Calculated properties

[Boltzmann equation in r2SCAN] HgBeTe2 (I-42d): share of the lattice thermal conductivity that is tunnelling between modes at 300 K by the Boltzmann equation in r2SCAN = 5.29 %, ratio of the best direction's lattice thermal conductivity to the worst's at 300 K by the Boltzmann equation in r2SCAN = 1.11, lattice thermal conductivity in its worst direction at 300 K by the Boltzmann equation in r2SCAN = 1.53 W/(m K), mean width of the phonons, as a share of their frequency, at 300 K by the Boltzmann equation in r2SCAN = 2.48 %, mean lattice thermal conductivity at 300 K by the Boltzmann equation in r2SCAN = 1.64 W/(m K)
[Boltzmann equation in r2SCAN] Sr-hardystonite (Sr2ZnSi2O7): share of the lattice thermal conductivity that is tunnelling between modes at 300 K by the Boltzmann equation in r2SCAN = 15.99 %, ratio of the best direction's lattice thermal conductivity to the worst's at 300 K by the Boltzmann equation in r2SCAN = 1.22, lattice thermal conductivity in its worst direction at 300 K by the Boltzmann equation in r2SCAN = 2.03 W/(m K), mean width of the phonons, as a share of their frequency, in r2SCAN at 300 K = 3.3 %, mean lattice thermal conductivity at 300 K by the Boltzmann equation in r2SCAN = 2.34 W/(m K)
[Boltzmann equation in r2SCAN] ZnAlAsS (R3m): share of the lattice thermal conductivity that is tunnelling between modes at 300 K by the Boltzmann equation in r2SCAN = 0.57 %, ratio of the best direction's lattice thermal conductivity to the worst's at 300 K by the Boltzmann equation in r2SCAN = 1.00, lattice thermal conductivity in its worst direction at 300 K by the Boltzmann equation in r2SCAN = 17.50 W/(m K), mean width of the phonons, as a share of their frequency, at 300 K by the Boltzmann equation in r2SCAN = 0.99 %, mean lattice thermal conductivity in r2SCAN at 300 K = 17.5 W/(m K)
[Boltzmann equation in r2SCAN+rVV10] SrGeOSe2 (P212121): share of the lattice thermal conductivity that is tunnelling between modes at 300 K by the Boltzmann equation in r2SCAN = 17.65 %, ratio of the best direction's lattice thermal conductivity to the worst's at 300 K by the Boltzmann equation in r2SCAN = 1.81, lattice thermal conductivity in its worst direction at 300 K by the Boltzmann equation in r2SCAN = 0.69 W/(m K), mean width of the phonons, as a share of their frequency, at 300 K by the Boltzmann equation in r2SCAN = 2.76 %, mean lattice thermal conductivity at 300 K by the Boltzmann equation in r2SCAN = 0.90 W/(m K)